crystal, case, theory, remark, result
free pair of neutral carbon and niobium atoms, "ΔE = E_pair − ΣE_atom, lowest electronic state identified", scalar-relativistic CCSD(T), not checked against measurements, interaction energy (0.125 Å apart) 11347.8 eV; interaction energy (0.15 Å apart) 8192.7 eV; interaction energy (0.2 Å apart) 4796.4 eV; interaction energy (0.25 Å apart) 3108.4 eV; interaction energy (0.3 Å apart) 2069.7 eV; interaction energy (0.35 Å apart) 1413.3 eV
free pair of neutral beryllium and technetium atoms, "ΔE = E_pair − ΣE_atom, lowest electronic state identified", scalar-relativistic PBE0, not checked against measurements, interaction energy (1.4 Å apart) 3.631 eV; interaction energy (1.5 Å apart) 1.682 eV; interaction energy (1.6 Å apart) 0.368 eV; interaction energy (1.8 Å apart) -0.943 eV; interaction energy (2 Å apart) -1.221 eV
an isolated pair of neutral Ne and Br atoms, "lowest electronic state found, relative to the separate atoms", scalar-relativistic MP2, not checked against measurements, interaction energy (2.8 Å apart) 0.044 eV
free pair of neutral rhodium and bismuth atoms, "ΔE = E_pair − ΣE_atom, lowest electronic state identified", scalar-relativistic PBE0, not checked against measurements, interaction energy (0.4 Å apart) 8309.5 eV; interaction energy (0.45 Å apart) 5810.9 eV; interaction energy (0.5 Å apart) 4197.3 eV; interaction energy (0.6 Å apart) 2348.7 eV; interaction energy (0.7 Å apart) 1362.3 eV; interaction energy (0.8 Å apart) 808.5 eV
an isolated pair of neutral Sn and Bi atoms, "lowest electronic state found, relative to the separate atoms", scalar-relativistic PBE0, not checked against measurements, interaction energy (0.4 Å apart) 8964.2 eV; interaction energy (0.45 Å apart) 6301.6 eV; interaction energy (0.5 Å apart) 4588.3 eV; interaction energy (0.6 Å apart) 2593.5 eV; interaction energy (0.7 Å apart) 1512.0 eV; interaction energy (0.8 Å apart) 916.3 eV
free pair of neutral aluminum and silicon atoms, "ΔE = E_pair − ΣE_atom, lowest electronic state identified", scalar-relativistic PBE0, not checked against measurements, interaction energy (0.125 Å apart) 9377.8 eV; interaction energy (0.15 Å apart) 6911.6 eV; interaction energy (0.2 Å apart) 4067.0 eV; interaction energy (0.25 Å apart) 2558.3 eV; interaction energy (0.3 Å apart) 1703.2 eV; interaction energy (0.35 Å apart) 1195.7 eV
free pair of neutral neon and aluminum atoms, "ΔE = E_pair − ΣE_atom, lowest electronic state identified", scalar-relativistic LDA, not checked against measurements, interaction energy (0.1 Å apart) 9773.3 eV; interaction energy (0.15 Å apart) 5075.6 eV; interaction energy (0.2 Å apart) 3050.8 eV; interaction energy (0.25 Å apart) 1950.3 eV; interaction energy (0.3 Å apart) 1292.8 eV; interaction energy (0.35 Å apart) 886.8 eV
an isolated pair of neutral Br and Au atoms, "lowest electronic state found, relative to the separate atoms", scalar-relativistic LDA, not checked against measurements, interaction energy (0.35 Å apart) 9427.6 eV; interaction energy (0.4 Å apart) 6494.9 eV; interaction energy (0.45 Å apart) 4579.1 eV; interaction energy (0.5 Å apart) 3255.8 eV; interaction energy (0.6 Å apart) 1722.9 eV; interaction energy (0.7 Å apart) 987.2 eV